transition-state theory with Eckart tunneling on CCSD(T)//ωB97X-D3(BJ) predicts that the homogeneous gas-phase protolytic reaction between WO(OH)F3 and H2O producing WO(OH)2F2 and HF (remark: the same calculation in ωB97M-V missed its lab check on rates; its basis overbinds saddles with such heavy atoms, so the barrier is probably too low) has a log₁₀[k∞(100 °C)/(cm³ molec⁻¹ s⁻¹)] of -15.3, a log₁₀[k∞(200 °C)/(cm³ molec⁻¹ s⁻¹)] of -15.1, a log₁₀[k∞(300 °C)/(cm³ molec⁻¹ s⁻¹)] of -15.0 and a log₁₀[k∞(400 °C)/(cm³ molec⁻¹ s⁻¹)] of -14.9. transition-state theory with Eckart tunneling on PBE0-D3(BJ)//ωB97X-D3(BJ) predicts that the homogeneous gas-phase protolytic reaction between SiHCl(CH3)2 and HCl producing SiHCl2CH3 and CH4 (remark: the same calculation in ωB97M-V missed its lab check on rates) has a log₁₀[k∞(100 °C)/(cm³ molec⁻¹ s⁻¹)] of -33.1, a log₁₀[k∞(200 °C)/(cm³ molec⁻¹ s⁻¹)] of -28.9, a log₁₀[k∞(300 °C)/(cm³ molec⁻¹ s⁻¹)] of -26.2 and a log₁₀[k∞(400 °C)/(cm³ molec⁻¹ s⁻¹)] of -24.2.